gaseous ZrOF2, name: difluorooxozirconium | ωB97M-V//ωB97X-D3(BJ) | E(cation//cation) − E(cation//neutral) -0.87 eV | change in anion energy upon geometry optimization from the neutral structure -0.12 eV
(2×1) Ge(100) with one hydrogen atom chemisorbed on each atom of the surface dimers, etch step (*Ge)GeF3 + HCl(g) → *GeH + GeClF3(g) (HCl breaking the last Ge-Ge back bond; once the site has reacted with 2 HF), computational cell spanning 1.28 nm² in the surface plane | transition-state theory on rev-vdW-DF2//r2SCAN+rVV10 (remark: r2SCAN+rVV10 missed its lab check on barriers; other bonds change too) | log₁₀[r(1 Torr, 25 °C)/s⁻¹] for reaction from the gas phase (r per free site) -18.3 | log₁₀[r(1 Torr, 250 °C)/s⁻¹] for reaction from the gas phase (r per free site) -9.3 | log₁₀[r(1 Torr, 600 °C)/s⁻¹] for reaction from the gas phase (r per free site) -4.4 | log10 of the rate constant in s⁻¹ for reaction from the adsorbed state at 25 °C -13.0 | log10 of the rate constant in s⁻¹ for reaction from the adsorbed state at 250 °C -2.4 | log10 of the rate constant in s⁻¹ for reaction from the adsorbed state at 600 °C 3.3
gaseous Al(SiH3)2, name: bis(silyl)aluminium | binary-encounter-Bethe (BEB) theory on Hartree-Fock orbitals with an ωB97M-V threshold (remark: not checked against measurements) | electron-impact TICS at 50 eV 13.2 Å² | electron-impact TICS at 70 eV 12.8 Å² | electron-impact TICS at 100 eV 11.6 Å² | electron-impact TICS at 200 eV 8.31 Å² | electron-impact TICS at 500 eV 4.50 Å² | electron-impact TICS at 1000 eV 2.64 Å²
amorphous phase of Nb2O5, reaction Nb-O + H2O → Nb-OH + H-O of one molecule with one Nb-O bond, for one representative 1.91 Å Nb–O bond, attacked Nb coordinated by 5 O, leaving O by 2 Nb, Nb–O–Nb angle 151° | PBE0-D3(BJ) on r2SCAN+rVV10 geometries (remark: a learned potential made the glass; the attacked bond doesn't fully break) | computed Eg(Γ) at the transition state 5.06 eV | computed zone-center band gap of the reacted supercell 5.05 eV
surface reaction Al(CH3)3Br_ads → Al(CH3)2Br_ads + CH3_ads on Al3Ti(110), Al termination | rev-vdW-DF2 (remark: this method missed its lab check; only an estimate, as no saddle converged; further bonds break past the saddle) | intrinsic activation energy of the surface step, from the adsorbed reactant 0.33 eV
gas-phase ion-pair formation e⁻ + Al(tBu)Cl2 → AlCl2⁻ + tBu⁺ + e⁻ | B2GP-PLYP-D3(BJ)//ωB97X-D3(BJ) (remark: not checked against measurements) | reaction threshold energy from thermochemistry at 0 K 7.45 eV
alpha-quartz SiO2 (space group P3221), Ir on Si's site, charge -3, spin 1, about C1 symmetry, nucleus: O with 1 Si at 1.56 Å and 1 Ir at 2.18 Å, 2.18 Å from the atom with the most spin | PBEsol on HSE06 geometries (remark: the ground state is unsure) | isotropic part of the ¹⁷O hyperfine tensor -57.6 MHz | ¹⁷O anisotropic hfi parameter (A∥ − a)/2 -9.90 MHz | quadrupolar coupling constant χ of oxygen-17 -4.03 MHz | net unpaired spin inside the atomic Voronoi polyhedron 0.175 electrons
a-Si3N4 with 4.3 NH2/nm² and 4.3 NH/nm², reaction Mo(CO)6 → MoC6O6(NH2)* (in which the surface's Si-N bond parts, with what it took from the surface in brackets) at a full inhibitor layer of butanal (bound by butanal → C4H8O*; 0.9 per nm²), cell footprint 1.16 nm² | r2SCAN+rVV10 (remark: not checked against measurements; its edge-sharing tetrahedra may be unusually reactive; one patch of a glass that a learned potential made; the slab has a lower form) | ΔE_rxn (separated reactants → adsorbed products) -0.51 eV
a-InGaZnO (In:Ga:Zn = 2:1:3), O atom (bonded to 3 In and 1 Zn at 2.01 to 2.37 Å), melt-quench model no. 2, without defects | HSE06 on r2SCAN geometries (remark: such values missed their lab check; a learned potential made the glass) | NQCC C_Q for ¹⁷O 2.56 MHz
zincite (ZnO), Au interstitial defect (Au_i) | r2SCAN | Bader charge of the Au atom in charge state +1 0.30 e
wurtzite GaN (space group P63mc), Mn on Ga's site next to a vacancy of Ga, net spin 4 μB at charge +1 and 5 μB at charge 0 | HSE06 + one-dimensional multiphonon theory (remark: the spin is unsure; a lower electronic state was found; from an extrapolated curve; such values missed their lab check badly, and real capture can be far faster) | direct NMP hole capture cross section, 300 K, charge state 0 1e-14 cm² | direct NMP hole capture cross section, 150 K, charge state 0 1.3e-14 cm² | direct NMP hole capture cross section, 450 K, charge state 0 9.8e-15 cm² | direct multiphonon rate coefficient for hole capture at T = 300 K into the defect with initial charge q = 0 1e-07 cm³/s | thermal activation energy of σp near 300 K, hole capture by the defect in charge state 0 -0.01 eV
amorphous W36Si24N40, melt-quenched | LDA on PBEsol geometries (remark: a learned potential made the glass) | total DOS per atom at the Fermi energy 0.32 states/(eV atom)
gas-phase dissociative ionization e⁻ + HNEt2 → CH3CH2NHCH2CH2 + H⁺ + 2 e⁻, parent molecule: diethylamine | PBE0-D3(BJ)//ωB97X-D3(BJ) | reaction threshold energy from thermochemistry at 0 K 17.79 eV
reaction 1/2 [RuF5]2(g) + 5/4 [AlH(CH3)2]2(g) → Ru(s) + 5/2 Al(CH3)2F(g) + 5/2 HF(g) | optB88-vdW//rev-vdW-DF2 (remark: this method missed its lab check, putting depositions too far uphill) | ΔE_elec of reaction -5.96 eV | thermodynamic driving force as ΔG of reaction at 200 °C, each gas at 1 bar -8.36 eV | thermodynamic driving force as ΔG of reaction at 300 °C, each gas at 1 bar -8.86 eV | thermodynamic driving force as ΔG of reaction at 400 °C, each gas at 1 bar -9.36 eV
gaseous InH2I⁺, doublet, cation of: dihydridoiodoindium | ωB97X-D3(BJ) | harmonic vibrational wavenumber (mode 1 of 6, in increasing order) 129 cm-1 | harmonic vibrational wavenumber (mode 2 of 6, in increasing order) 281 cm-1 | harmonic vibrational wavenumber (mode 3 of 6, in increasing order) 593 cm-1 | harmonic vibrational wavenumber (mode 4 of 6, in increasing order) 609 cm-1 | harmonic vibrational wavenumber (mode 5 of 6, in increasing order) 2000 cm-1 | harmonic vibrational wavenumber (mode 6 of 6, in increasing order) 2045 cm-1
Ag (space group Fm-3m), F migration by the interstitial mechanism | r2SCAN+rVV10 + harmonic transition-state theory on rescaled r2SCAN geometries and vibrations (remark: not checked against measurements; most of the impurity would be trapped at vacancies, so a measured diffusivity would be lower) | common logarithm of the diffusion constant in m² s⁻¹ at 100 °C -11.1 | common logarithm of the diffusion constant in m² s⁻¹ at 400 °C -9.0 | common logarithm of the diffusion constant in m² s⁻¹ at 800 °C -8.0 | apparent activation energy of the diffusion coefficient at 400 °C 0.34 eV | base-10 logarithm of the Arrhenius prefactor for diffusion in m²/s at 400 °C -6.4
electron-impact dissociative attachment of WO2F gas forming WO2 and F⁻ | PBE0-D3(BJ)//ωB97X-D3(BJ) (remark: not checked against measurements) | reaction threshold energy from thermochemistry at 0 K 2.97 eV
amorphous In-Zn-O with In:Zn = 1:1, In atom (bonded to 5 O and 1 H; to 5 O without the defect; 2.04 Å from the defect) at interstitial H (charge -1; as H on metal; nearest metals In at 1.8 Å, In at 2.0 Å, In at 2.9 Å, In at 2.9 Å and In at 3.0 Å) | LAK on r2SCAN geometries (remark: such values missed their lab check, which had only other elements; a learned potential made the glass; usually not the lowest form at this charge) | quadrupole coupling constant C_Q of ¹¹⁵In 166 MHz
WAlB (space group Cmcm, #63) | RPBE + Boltzmann transport (remark: the same calculation in r2SCAN missed its lab check) | ρph along the a axis at 373 K 17.5 μΩ cm | b-axis phonon-limited resistivity at 373 K 79.1 μΩ cm | ρph along the c axis at 373 K 29.6 μΩ cm | direction-averaged phonon-limited resistivity at 373 K 29.0 μΩ cm
the gas-phase dissociative electron attachment e⁻ + SnF4(NHMe2) → SnF4⁻ + HNMe2 | r2SCAN-D4//ωB97X-D3(BJ) (remark: not checked against measurements) | reaction threshold energy from thermochemistry at 0 K -1.05 eV
the first intermediate in the aqueous cleavage of the Zr-O bond of Zr(OH)3-OSi(OH)3 (a cluster model of a silicate of Zr) by HF2⁻, 3 further explicit waters, etchant at 1 mol/L, a path on which the metal first binds the new group; at this point: with the bond whole and a new group other than water on the metal | B3LYP-D4/C-PCM | Zr–O distance to the leaving group 2.026 Å | interatomic distance between Zr and F in the new bond 2.023 Å | angle between the newly formed bond and the leaving-group bond 165 deg
gas-phase dissociative ionization e⁻ + Hf(OMe)4(AsH3) → Hf(OMe)4 + AsH3⁺ + 2 e⁻ | ωB97M-V//ωB97X-D3(BJ) (remark: not checked against measurements) | reaction threshold energy from thermochemistry at 0 K 9.78 eV
the gas-phase reaction MoPhF5 → MoF5 + Ph | a collision-limit estimate on ωB97M-V//PBE0-D3(BJ) (remark: not checked against measurements) | log10 of an upper bound on the high-pressure rate constant in s⁻¹ at 200 °C 5.3 | log10 of an upper bound on the high-pressure rate constant in s⁻¹ at 300 °C 7.8 | log10 of an upper bound on the high-pressure rate constant in s⁻¹ at 400 °C 9.5
gas-phase dissociation InMe2(CH2Ph)⁻ → InMe(CH2Ph)⁻ + CH3 | ωB97M-V//ωB97X-D3(BJ) (remark: not checked against measurements) | 0 K dissociation energy 1.64 eV
zinc-blende InP (space group F-43m), C on In's site | DD-RSH-CAM | minimum C–P interatomic distance in charge state +1 1.99 Å | distance of the C atom from the lattice site, charge +1 0.04 Å | minimum C–P interatomic distance in charge state 0 1.85 Å | distance of the C atom from the lattice site, charge 0 0.64 Å | minimum C–P interatomic distance in charge state -1 1.82 Å | distance of the C atom from the lattice site, charge -1 0.92 Å
bare IrO2(110), etch step CHF3(g) → CHF (on 1 O) + 2 F (each on 1 Ir) (CHF3 breaking its C-F bond), 1.20 nm² cell | r2SCAN+rVV10 (remark: a structure isn't fully relaxed) | ZPVE correction to the activation barrier from the adsorbed state -0.07 eV | ZPE correction to ETS (referenced to separated reactants) -0.03 eV
amorphous HfO2/amorphous SiO2 stack sandwiched between TiN(001) electrodes with 1.7 additional oxygen atoms/nm², mean line of the regular Si atoms 3 to 5.5 Å from the metal in the amorphous SiO2 in a stack | r2SCAN ΔSCF (remark: one small model of the interface; the oxide's binding energies are probably too high) | Si 2p XPS peak position in binding energy (EF = 0, calibrated to one measured peak) 103.44 eV
amorphous HfO2 surface with F at an areal density of 6.7 atoms/nm², surface O atom (bonded to Hf, and to Mo of the adsorbate; 2.2 Å below the adsorbate-free surface's top heavy atom) beside reacted MoO2Cl2 (split into ClMoO2 (on Hf and O) and Cl (on Hf)), 0.84 nm⁻² coverage | PBEsol ΔSCF on r2SCAN+rVV10 geometries (remark: its lab check passed, but had no case like this; one small patch, and a learned potential made the glass; the surface is metastable, as it has a lower form; other products may be lower) | binding energy Eb of the oxygen 1s level with respect to the vacuum level of the surface without adsorbates (calibrated to one measured line) 537.22 eV | ΔBE(O 1s) vs. the substrate peak 1.44 eV
Cu4Al (space group P213, #198), crystal structure from r2SCAN | r2SCAN | ⟨vF⟩ 5.67 ×10⁵ m/s
the gas-phase reaction Te(NEt2)2 → Te(NEt2) + NEt2 | PBE0-D3(BJ) (remark: not checked against measurements) | reaction enthalpy for bond cleavage at 298 K 156.3 kJ/mol | reaction entropy ΔSr (298 K, 1 bar) 202 J/(mol K)
the aqueous cleavage of the Si-O bond of Si(OH)2F-OSi(OH)3 (a cluster model of SiO2) by water (helped by H2SO4), 3 further explicit waters, etchant at 1 mol/L, its parts already together, associative path | ωB97M-V/C-PCM//B3LYP-D4 (remark: this method missed its lab check) | G(reactant complex) − G(separated reactants) at 25 °C -0.4 kJ/mol | Gibbs free energy of the first transition state (Si-O bond formation) relative to the separated reactants at 25 °C 47.8 kJ/mol | ΔG(INT1, adduct) at 25 °C relative to separated reactants 39.5 kJ/mol | Gibbs energy ΔG of transition state 2 (transfer of hydrogen) relative to the infinitely separated reactants at 25 °C 65.5 kJ/mol | Gibbs free energy of the second intermediate (adduct) relative to the separated reactants at 25 °C 51.7 kJ/mol | Gibbs free energy change at 25 °C from the isolated reactants to the third transition state (transfer of hydrogen) 65.2 kJ/mol
wurtzite ZnO doped with 4.17% Mg on the cation sites, zero stress, single Zn46Mg2O48 SQS, lowest-energy unconstrained switching path found, 48 f.u. reversed | LDA (remark: not checked against measurements) | polarisation switching barrier 64.4 meV per formula unit